Computed values

r2SCAN+rVV10 run on CsBaTa3Ru8In2Sn5 (Pmmm) finished: equilibrium crystal shape (ECS) elongation = 1, area fraction of the dominant facet family in the Wulff shape = 56 %
r2SCAN+U run on CaNiO₃ (P6₃22) finished: equilibrium crystal shape (ECS) elongation = 2.12, particle flatness (Wulff model) = 1, area fraction of the dominant facet family in the Wulff shape = 69 %, area-weighted mean surface energy from the Wulff construction = 1.04 J/m2, E_f of a 5 nm nanoparticle = -1.731 eV atom⁻¹, sphericity (Wulff construction) = 0.86
r2SCAN+rVV10 run on KHf₁₂B₁₆Bi₇ (R3m) finished: equilibrium crystal shape (ECS) elongation = 1, particle flatness (Wulff model) = 6.44, area fraction of the dominant facet family in the Wulff shape = 75 %, area-weighted mean surface energy from the Wulff construction = 0.60 J/m2, E_f of a 5 nm nanoparticle = -0.643 eV atom⁻¹, sphericity (Wulff construction) = 0.56
r2SCAN+rVV10 run on Ba₅YO₆ (C2/m) finished: equilibrium crystal shape (ECS) elongation = 1.03, particle flatness (Wulff model) = 1.09, area fraction of the dominant facet family in the Wulff shape = 58 %, area-weighted mean surface energy from the Wulff construction = 0.56 J/m2, E_f of a 5 nm nanoparticle = -2.839 eV atom⁻¹, sphericity (Wulff construction) = 0.86
r²SCAN run on ScB₄ (P4/mbm) finished: equilibrium crystal shape (ECS) elongation = 1, particle flatness (Wulff model) = 1.09, area-weighted mean surface energy from the Wulff construction = 1.74 J/m2, E_f of a 5 nm nanoparticle = -0.393 eV atom⁻¹, sphericity (Wulff construction) = 0.91
r²SCAN run on Fe₂ReIn (Cmcm) (remark: with most of the surface rearranged) finished: equilibrium crystal shape (ECS) elongation = 1, area fraction of the dominant facet family in the Wulff shape = 82 %, area-weighted mean surface energy from the Wulff construction = 0.51 J/m2
r2SCAN+rVV10 run on K₃Ir₉In₃Sn₈ (R3̄m) finished: equilibrium crystal shape (ECS) elongation = 1, particle flatness (Wulff model) = 4.91, area fraction of the dominant facet family in the Wulff shape = 72 %, area-weighted mean surface energy from the Wulff construction = 0.40 J/m2, E_f of a 5 nm nanoparticle = -0.080 eV atom⁻¹
r2SCAN+rVV10 run on Nd₆IrTe₅ (C2/m) finished: equilibrium crystal shape (ECS) elongation = 1.09, particle flatness (Wulff model) = 1.06, area fraction of the dominant facet family in the Wulff shape = 43 %, area-weighted mean surface energy from the Wulff construction = 0.75 J/m2, E_f of a 5 nm nanoparticle = -1.383 eV atom⁻¹, sphericity (Wulff construction) = 0.89
r2SCAN+rVV10 run on Ce₂TeI₂ (R3̄m) finished: equilibrium crystal shape (ECS) elongation = 1, particle flatness (Wulff model) = 4.22, area fraction of the dominant facet family in the Wulff shape = 65 %, area-weighted mean surface energy from the Wulff construction = 0.23 J/m2, E_f of a 5 nm nanoparticle = -1.511 eV atom⁻¹, sphericity (Wulff construction) = 0.67
r2SCAN+rVV10 run on Ca₃WO₆ (tricalcium tungstate) (P2₁/c) finished: equilibrium crystal shape (ECS) elongation = 1, particle flatness (Wulff model) = 1.06, area fraction of the dominant facet family in the Wulff shape = 19 %, area-weighted mean surface energy from the Wulff construction = 1.35 J/m2, E_f of a 5 nm nanoparticle = -2.974 eV atom⁻¹, sphericity (Wulff construction) = 0.95
r²SCAN run on FeSn₃ (Cmce) finished: equilibrium crystal shape (ECS) elongation = 1.01, particle flatness (Wulff model) = 1.47, area fraction of the dominant facet family in the Wulff shape = 30 %, area-weighted mean surface energy from the Wulff construction = 0.57 J/m2, E_f of a 5 nm nanoparticle = 0.266 eV atom⁻¹, sphericity (Wulff construction) = 0.92
r2SCAN+rVV10 run on CsAgHg₂Si₂Te₆ (P1̄) (remark: with most of the surface rearranged) finished: equilibrium crystal shape (ECS) elongation = 1.15, area fraction of the dominant facet family in the Wulff shape = 26 %, area-weighted mean surface energy from the Wulff construction = 0.28 J/m2, E_f of a 5 nm nanoparticle = -0.218 eV atom⁻¹, sphericity (Wulff construction) = 0.89
r²SCAN run on CaPd4Au8 (I4/mmm) finished: equilibrium crystal shape (ECS) elongation = 1, particle flatness (Wulff model) = 1.11, area fraction of the dominant facet family in the Wulff shape = 40 %, area-weighted mean surface energy from the Wulff construction = 1.07 J/m2, E_f of a 5 nm nanoparticle = -0.109 eV atom⁻¹, sphericity (Wulff construction) = 0.95
r²SCAN run on Zr₅CSb₃ (Pnma) finished: equilibrium crystal shape (ECS) elongation = 1.1, particle flatness (Wulff model) = 1.19, area fraction of the dominant facet family in the Wulff shape = 29 %, area-weighted mean surface energy from the Wulff construction = 1.02 J/m2, E_f of a 5 nm nanoparticle = -0.510 eV atom⁻¹, sphericity (Wulff construction) = 0.93
r²SCAN run on CaCu₆O₈ (Fm3̄m) finished: equilibrium crystal shape (ECS) elongation = 1, particle flatness (Wulff model) = 1, area-weighted mean surface energy from the Wulff construction = 0.67 J/m2, E_f of a 5 nm nanoparticle = -0.958 eV atom⁻¹
r²SCAN run on TaRu₇ (P6̄m2) finished: equilibrium crystal shape (ECS) elongation = 1, particle flatness (Wulff model) = 1.04, area fraction of the dominant facet family in the Wulff shape = 33 %, area-weighted mean surface energy from the Wulff construction = 2.89 J/m2, E_f of a 5 nm nanoparticle = 0.222 eV atom⁻¹, sphericity (Wulff construction) = 0.96
r²SCAN run on Ba₃Pt₂O₇ (Cc) finished: equilibrium crystal shape (ECS) elongation = 1.27, particle flatness (Wulff model) = 1.22, area fraction of the dominant facet family in the Wulff shape = 43 %, area-weighted mean surface energy from the Wulff construction = 0.76 J/m2, E_f of a 5 nm nanoparticle = -1.749 eV atom⁻¹, sphericity (Wulff construction) = 0.91
r2SCAN+U run on Rb₂LiFeF₆ (Fm3̄m) finished: equilibrium crystal shape (ECS) elongation = 1, particle flatness (Wulff model) = 1, area-weighted mean surface energy from the Wulff construction = 0.37 J/m2, E_f of a 5 nm nanoparticle = -2.935 eV atom⁻¹, sphericity (Wulff construction) = 0.90
r2SCAN+rVV10 run on Ba₅Ag₆C₃₂ (C2/m) finished: equilibrium crystal shape (ECS) elongation = 1.04, particle flatness (Wulff model) = 8.32, area fraction of the dominant facet family in the Wulff shape = 82 %, area-weighted mean surface energy from the Wulff construction = 0.57 J/m2
r²SCAN run on BaLaO (P4/nmm) finished: equilibrium crystal shape (ECS) elongation = 1, particle flatness (Wulff model) = 1.24, area fraction of the dominant facet family in the Wulff shape = 31 %, area-weighted mean surface energy from the Wulff construction = 0.46 J/m2, E_f of a 5 nm nanoparticle = -1.882 eV atom⁻¹, sphericity (Wulff construction) = 0.92
r²SCAN run on Sc₄Se₂S (Cmmm) finished: equilibrium crystal shape (ECS) elongation = 1.15, particle flatness (Wulff model) = 1.01, area fraction of the dominant facet family in the Wulff shape = 70 %, area-weighted mean surface energy from the Wulff construction = 0.55 J/m2, E_f of a 5 nm nanoparticle = -1.473 eV atom⁻¹, sphericity (Wulff construction) = 0.80
r²SCAN run on Sc3TaN4 (Cmmm) finished: equilibrium crystal shape (ECS) elongation = 1.04, particle flatness (Wulff model) = 1.01, area-weighted mean surface energy from the Wulff construction = 1.50 J/m2, E_f of a 5 nm nanoparticle = -1.843 eV atom⁻¹, sphericity (Wulff construction) = 0.81
r²SCAN run on Hf₅Tl₂B₈ (P6̄m2) finished: equilibrium crystal shape (ECS) elongation = 1, particle flatness (Wulff model) = 5.85, area fraction of the dominant facet family in the Wulff shape = 75 %, area-weighted mean surface energy from the Wulff construction = 0.89 J/m2, E_f of a 5 nm nanoparticle = -0.679 eV atom⁻¹, sphericity (Wulff construction) = 0.58
r²SCAN run on KThPt₄ (P6/mmm) finished: equilibrium crystal shape (ECS) elongation = 1, particle flatness (Wulff model) = 2.1, area fraction of the dominant facet family in the Wulff shape = 32 %, area-weighted mean surface energy from the Wulff construction = 0.76 J/m2, E_f of a 5 nm nanoparticle = -0.561 eV atom⁻¹, sphericity (Wulff construction) = 0.87